First-principles data

PBEsol gives Ti<sub>2</sub>PbCaO<sub>6</sub> in P4mm (+1.2% uniaxial deformation along [110]) a hole effective mass (harmonic mean over directions) of 0.848 m_e, a total energy per atom referenced to zero strain of 1.122 meV per atom and a uniaxial stress (tension positive) of 2.554 GPa.
WC predicts that an isolated sheet of chromous iodide (remark: doubtful) has a hole effective mass (harmonic mean over directions) of 0.676 m_e.
r²SCAN predicts that PbHfN2 in P4/nmm has a hole effective mass (harmonic mean over directions) of 0.281 m_e.
PBEsol predicts that HfWO5 in Pm (+1.2% shear strain between [010] and [001]) has a hole effective mass (harmonic mean over directions) of 2.157 m_e, a total energy per atom referenced to zero strain of 0.244 meV per atom and a shear stress σ<sub>s</sub> of 0.543 GPa.
PBE gives Si<sub>3</sub>CO<sub>8</sub> in Cmmm a hole effective mass (harmonic mean over directions) of 1.398 m_e.
r²SCAN predicts that GaScYN<sub>3</sub> in Imm2 has a hole effective mass (harmonic mean over directions) of 0.497 m_e.
PBE predicts that tetragonal Ruddlesden-Popper Hf<sub>2</sub>Sr<sub>3</sub>O<sub>7</sub> (under biaxial strain of +0.8% in the (001) plane) has a hole effective mass (harmonic mean over directions) of 1.470 m_e, a total energy per atom referenced to zero strain of 1.741 meV per atom and an average in-plane stress (tensile positive) of 2.252 GPa.
AM05 gives NaNbO3 in R3c (remark: doubtful) a hole effective mass (harmonic mean over directions) of 2.795 m_e.
LAK gives gadolinium scandium oxide in P3m1 a hole effective mass (harmonic mean over directions) of 0.975 m_e and a max. atomic spin moment m<sub>s</sub> of 6.698 Bohr magnetons.
Experimentally, unstrained SiC (3C, F-43m) has a hole mass of 0.45 m_e. PBEsol gives 3C-carborundum (+1% uniaxial deformation along [110]) a hole effective mass (harmonic mean over directions) of 0.491 m_e, a total energy per atom referenced to zero strain of 1.427 meV per atom and a uniaxial stress (tension positive) of 4.448 GPa.
As measured, unstrained TiO2 (anatase, I41/amd) has a hole mass of 0.8 m_e (298 K). GFN1-xTB (tight binding) predicts that titanium(IV) oxide-II (uniaxial ε_[010] = -3%, ε<sub>⊥</sub> = 0) has a hole effective mass (harmonic mean over directions) of 0.980 m_e, a total energy per atom referenced to zero strain of 6.370 meV per atom and a uniaxial stress (tension positive) of -7.648 GPa.
PBEsol+D3(BJ) gives ordered GaP<sub>0.125</sub>As<sub>0.75</sub>Sb<sub>0.125</sub> in Pmm2 (under biaxial strain of -1% in the (001) plane) a hole effective mass (harmonic mean over directions) of 0.076 m_e.
GLLB-SC gives Ca2ZnN2 in I4/mmm (+2.4% biaxial strain in the (001) plane, other dimensions held) a hole effective mass (harmonic mean over directions) of 1.017 m_e.
When unstrained ZnSe (zincblende, F-43m) is measured, the hole mass is 0.6 m_e. r²SCAN predicts that cubic zinc monoselenide (under biaxial strain of +3.6% in the (001) plane) has a hole effective mass (harmonic mean over directions) of 0.279 m_e, a total energy per atom referenced to zero strain of 13.09 meV per atom and an average in-plane stress (tensile positive) of 2.641 GPa.
r²SCAN gives WSnO<sub>5</sub> in Amm2 (remark: doubtful: the gap is so narrow that the bands may be inverted) a hole effective mass (harmonic mean over directions) of 2.171 m_e.
LAK predicts that ordered Tl<sub>3</sub>Si<sub>0.5</sub>Ge<sub>0.5</sub>F<sub>7</sub> in Cmmm (under an applied pressure of 4.5 GPa) has a hole effective mass (harmonic mean over directions) of 1.089 m_e.
PBE predicts that ordered Mg<sub>0.75</sub>Hg<sub>0.25</sub>O in Cm (remark: doubtful) has a hole effective mass (harmonic mean over directions) of 2.582 m_e.
PBE predicts that Zn<sub>6</sub>S<sub>3</sub>SeTe<sub>2</sub> in P3m1 (under biaxial strain of -1.6% in the (0001) plane) has a hole effective mass (harmonic mean over directions) of 0.285 m_e.
LDA predicts that Al<sub>2</sub>InSc<sub>3</sub>N<sub>6</sub> in Cm (under biaxial strain of +0.75% in the (001) plane) (remark: doubtful) has a hole effective mass (harmonic mean over directions) of 0.608 m_e.
PW91 gives an isolated sheet of ordered W<sub>0.5</sub>Mo<sub>0.5</sub>SSe a hole effective mass (harmonic mean over directions) of 0.516 m_e.
r²SCAN predicts that CdZnSSe in P3m1 (+1.5% biaxial strain in the (11-20) plane) has a hole effective mass (harmonic mean over directions) of 0.392 m_e, a total energy per atom referenced to zero strain of 3.134 meV per atom and an average in-plane stress (tensile positive) of 1.547 GPa.
PBE predicts that GaInO<sub>3</sub> in Cm (-1% uniaxial deformation along [010]) has a hole effective mass (harmonic mean over directions) of 1.942 m_e.
LDA predicts that ordered Cd<sub>0.5</sub>Zn<sub>0.5</sub>WO<sub>4</sub> in P2 (+3% uniaxial deformation along [010]) has a hole effective mass (harmonic mean over directions) of 1.013 m_e, a total energy per atom referenced to zero strain of 3.473 meV per atom and a uniaxial stress (tension positive) of 3.331 GPa.
r²SCAN gives rosiaite (lead metaantimonate) (under biaxial strain of +1.6% in the (10-10) plane) a hole effective mass (harmonic mean over directions) of 0.686 m_e, a total energy per atom referenced to zero strain of 3.844 meV per atom and an average in-plane stress (tensile positive) of 2.584 GPa.
PBEsol predicts that ordered Sr<sub>0.5</sub>Ca<sub>0.5</sub>O in P-6m2 (+1% uniaxial deformation along [1-100]) has a hole effective mass (harmonic mean over directions) of 0.781 m_e, a total energy per atom referenced to zero strain of 0.568 meV per atom and a uniaxial stress (tension positive) of 1.385 GPa.
PBE+D3(BJ) gives ordered GaTe<sub>0.25</sub>Se<sub>0.5</sub>S<sub>0.25</sub> in P3m1 (-1% uniaxial deformation along [11-20]) (remark: doubtful: the gap is so narrow that the bands may be inverted) a hole effective mass (harmonic mean over directions) of 0.252 m_e.
PBE+D3 gives In4Ga4S3Se5 in P3m1 a hole effective mass (harmonic mean over directions) of 0.254 m_e.
PBE predicts that SnHf3O8 in Immm has a hole effective mass (harmonic mean over directions) of 1.885 m_e.
TPSS gives InSbS<sub>3</sub> in R3m a hole effective mass (harmonic mean over directions) of 0.678 m_e.
PBEsol predicts that TaLi<sub>2</sub>SbO<sub>6</sub> in R3 has a hole effective mass (harmonic mean over directions) of 2.031 m_e, a Hill shear modulus of 104.8 GPa, a Hill Young's modulus E<sub>H</sub> of 252.7 GPa, an elastic constant C<sub>11</sub> of 260.8 GPa and an elastic constant C<sub>12</sub> of 49.06 GPa.
PBE+D3(BJ) predicts that TiPI in P3m1 has a hole effective mass (harmonic mean over directions) of 0.399 m_e, a Hill shear modulus of 28.33 GPa, a Hill Young's modulus E<sub>H</sub> of 67.59 GPa, an elastic constant C<sub>11</sub> of 105.8 GPa and an elastic constant C<sub>12</sub> of 20.98 GPa.
mBJ predicts that PbSrZrSnO6 in P4/mmm has a hole effective mass (harmonic mean over directions) of 1.681 m_e.